Calculated properties

Formula & Space group & Functional & Calculated band gap E$_{g}$ [eV] \\
\hline
Li6H5F & C2/m & LDA & 3.58 \\
Li2PbSnS2Se2 & C2 & LDA & 1.63 \\